ZrSiTe (zirconium silicon telluride) (space group P4/nmm) / revPBE / computed bandgap energy: 0.0 eV
NaPF6 (space group Fm-3m) / HSE06 / computed bandgap energy: 9.6 eV
ordered In0.5Ga0.5P (space group P3m1), under uniaxial strain of -3% in the [1-100] direction / HSE06@PBE / computed bandgap energy: 1.2 eV [lab value: unstrained In0.5Ga0.5P (alloy, F-43m): band gap 1.9 eV (298 K, direct, random alloy (disordered Ga/In))]
Cd3Zn3STe5 (space group Cm), -1% isotropic strain within the (001) plane / PBEsol / computed bandgap energy: 0.6 eV
ordered Cd0.5Zn0.5Te (space group P3m1), +0.75% isotropic strain within the (0001) plane / HSE06@PBE / computed bandgap energy: 1.3 eV
GeSi5 (space group P3m1), at 1 GPa / HSE06@PBE / computed bandgap energy: 1.1 eV
MgTi2S2Se2 (space group C2/m) / HSE06 / computed bandgap energy: 0.0 eV
CuAlCr4S8 (space group F-43m), -1% isotropic strain within the (111) plane / PBE (remark: doubtful: the gap is so narrow that the bands may be crossed or inverted) / computed bandgap energy: 0.0 eV
EuSiCO (space group P3m1) / LDA / computed bandgap energy: 0.0 eV
MgSn3O4 (space group Amm2) / LDA+U / computed bandgap energy: 0.9 eV
ordered Ge0.5SiSn0.5C (space group P3m1), +2.4% isotropic strain within the (0001) plane / PBE+D3(BJ) / computed bandgap energy: 0.0 eV
AlN (aluminum nitride) / HSE06@PBE / computed bandgap energy: 5.5 eV [lab value: band gap 6.2 eV (wurtzite, 298 K)]
Ag2NiSn (space group Pmn2_1), under biaxial strain of -2.4% in the (010) plane, other dimensions fixed / PBE / computed bandgap energy: 0.0 eV
ordered BaSe0.75S0.25 (space group Pm-3m) / GW (G0W0 from PBE) / computed bandgap energy: 3.2 eV
HfZr3O8 (space group Pmm2) / LDA / computed bandgap energy: 4.1 eV
ordered Mg0.75Zn0.25Se (space group Cm) / r2SCAN / computed bandgap energy: 2.6 eV